DFT results

crystal & symmetry & system & method & remark & result \\
\hline
MnPbTeO$_{6}$ & P312 & (11-20) face, 10.2 Å film & r²SCAN & not the ground state & surface energy 1.1 J/m² \\
RuAl$_{2}$ & I4/mmm & Hf at the Ru position (Hf$_{\mathrm{Ru}}$), 1 in 9 & PBEsol & - & calculated gap between filled and empty levels 0.000 eV \\
Ti$_{2}$Pt$_{2}$Pd & P4/mbm & (100) face, 3.6 Å film & MACE-MPA-0 (machine-learned potential) & - & surface energy 1.5 J/m² \\
Ti2In & I4/mmm & - & PBEsol & - & density of states within about 0.4 eV of the Fermi level 0.983 states/eV per atom; elastic constant C11 113.1 GPa; elastic constant C12 143.5 GPa; elastic constant C13 98.38 GPa; elastic constant C33 142.0 GPa; elastic constant C44 110.9 GPa \\
Sb$_{6}$Se$_{2}$Te$_{7}$ & Cm & neutral Te antisite on the Se site (Te$_{\mathrm{Se}}$) (6-fold site), 45-atom cell, from the pure elements & rVV10 & - & formation energy 0.3 eV \\
CsThS$_{2}$F & P2$_{1}$/m & - & PBEsol & - & calculated band gap 2.9 eV \\
CrGeO$_{4}$ & I4$_{1}$md & - & N12 & - & magnetic moment 0.3 μB per atom \\
IrAsTe & P2$_{1}$/c & (001) face, 9.3 Å film & HSE06 & - & ionization energy 5.1 eV \\
TaPtTe5 & P21/m & neutral Ta vacancy, 28-atom cell & rVV10 & - & density of states within about 0.4 eV of the Fermi level 0.425 states/eV per atom \\
W$_{2}$TiMoTe$_{8}$ & Pmm2 & - & HSE06 & - & density of states within about 0.4 eV of the Fermi level 0.295 states/eV per atom \\
Ti$_{3}$TaSn$_{2}$ & P-3m1 & (10-10) face, 8.1 Å film & vdW-DF-C09 & - & work function 4.0 eV \\
RbMnI$_{3}$ & P-1 & neutral Li interstitial (Li$_{\mathrm{i}}$), 30-atom cell & r²SCAN & - & net spin moment of the cell 1 μB; largest spin moment on one atom 4.229 μB \\
Cr$_{2}$NiB$_{2}$ & Immm & - & r²SCAN & - & lattice constant a 3.027 Å; lattice constant b 4.349 Å; lattice constant c 6.584 Å; density 7.061 g/cm³; mean distance to the nearest neighbour 1.964 Å; shortest distance between two atoms 1.733 Å \\
Zn$_{6}$Te$_{5}$S & P31m & - & r²SCAN & - & volume 27 Å³ per atom \\
Cu$_{2}$CdSiSSe$_{3}$ & Cm & Te at the S position (Te$_{\mathrm{S}}$), 1 in 4 & HSE06 & doubtful: it includes the strain energy of another functional's geometry & substitution energy 0.9 eV \\
ScTi$_{4}$Ir$_{5}$ & P4/mmm & (110) face, 6.2 Å film & HSE06 & - & calculated band gap 0.0 eV \\
TaMoIr$_{2}$ & P4/mmm & neutral Ir vacancy (V$_{\mathrm{Ir}}$), 32-atom cell, from the pure elements & r²SCAN & - & formation energy 3.7 eV \\
LaU$_{3}$As$_{4}$ & Pm-3m & - & r2SCAN+SOC & doubtful: the cells may be in different spin or electronic states, so their differences needn't come from the stated change & magnetic moment 0.9 μB per atom \\
CoTeBr & R3m & - & HISS & - & electron effective mass 0.63 electron masses \\
Sr$_{3}$LaIn$_{4}$ & P4/mmm & - & WC & - & density of states within about 0.4 eV of the Fermi level 0.615 states/eV per atom \\
Tl2MnCl2Br4 & I4/mmm & (101) surface, 11.4 Å film & r²SCAN & - & ionization energy 6.8 eV \\
Ti9Ta2Pd16 & Fmm2 & far pair & r2SCAN+SOC & - & density of states within about 0.4 eV of the Fermi level 0.749 states/eV per atom \\
Ga$_{5}$N$_{3}$P$_{2}$ & R3m & neutral Ga vacancy (V$_{\mathrm{Ga}}$) (site 2 of 5), 30-atom cell, from the pure elements & PET-OMAD-S (machine-learned potential) & - & formation energy 5.1 eV \\
LaSnSbO6 & P312 & (11-20) surface, 10.7 Å film & vdW-DF3-opt2 & - & ionization energy 7.1 eV \\